amorphous SiO2 with 4.1 OH per nm², tricarbonyl(trimethylenemethane)ruthenium adsorbed on a full inhibitor layer of (dimethylamino)trimethylsilane (bound by SiMe3(NMe2) + H* → SiC3H9* + C2H7N; 2.8 per nm²), 1.45 nm² cell
functional: transition-state theory on r2SCAN+rVV10
remark: not checked against measurements; one patch of a glass that a learned potential made; the slab has a lower form; with estimated vibrations
common logarithm of k_des in s⁻¹ for the molecularly adsorbed species leaving intact at 150 °C: 12.6

β-phase Si₃N₄ (0001) facet with areal densities [Cl] = 6.0 nm⁻² and [NH] = 6.0 nm⁻², (dimethylamino)trimethylsilane adsorbed, lateral cell area: 1.50 nm²
functional: transition-state theory on HSE06-D3(BJ)//r2SCAN+rVV10
remark: not checked against measurements
common logarithm of k_des in s⁻¹ for the molecularly adsorbed species leaving intact at 150 °C: 11.8
common logarithm of k_des in s⁻¹ for the molecularly adsorbed species leaving intact at 250 °C: 12.7